According to PET-OMat-S (machine-learned potential), a freestanding sheet of GeO has a highest zone-centre vibration of the computed cell of 532.3 cm⁻¹.
At the PET-MAD-S 1.6 (machine-learned potential) level, hexagonal tantalum vanadium nitride (TaVN<sub>2</sub>) (space group P-6m2) (P-6m2 chemical order, 33% hetero-pairs) shows a highest zone-centre vibration of the computed cell of 685.2 cm⁻¹ and an energy relative to the P3m1 order of 30.60 meV/atom.
According to MACE-MPA-0 (machine-learned potential), tetragonal ordered SrHf<sub>0.5</sub>Zr<sub>0.5</sub>O<sub>3</sub> (space group P4/mbm) has a highest zone-centre vibration of the computed cell of 775.4 cm⁻¹ and an energy relative to the I4/m order of 0.308 meV/atom.
According to MACE-MPA-0 (machine-learned potential), cubic tungsten germanide (WGe) (space group P2<sub>1</sub>3) has a highest zone-centre vibration of the computed cell of 244.0 cm⁻¹.
At the PET-MAD-S 1.6 (machine-learned potential) level, orthorhombic Sn<sub>3</sub>SSe<sub>2</sub> (space group Cmmm) shows a highest zone-centre vibration of the computed cell of 165.8 cm⁻¹ and an energy relative to the I4/mmm order of 1.442 meV/atom.
At the PET-MAD-S 1.6 (machine-learned potential) level, tetragonal TeMoO<sub>6</sub> (space group I4/m) shows a highest zone-centre vibration of the computed cell of 971.5 cm⁻¹.
At the SevenNet-0 (machine-learned potential) level, orthorhombic tungsten aluminum nitride (W<sub>2</sub>AlN<sub>3</sub>) (space group Immm) shows a highest zone-centre vibration of the computed cell of 927.1 cm⁻¹.
According to PET-OMat-S (machine-learned potential), orthorhombic intermetallic PtAl<sub>4</sub> (space group Ccce) has a highest zone-centre vibration of the computed cell of 338.7 cm⁻¹.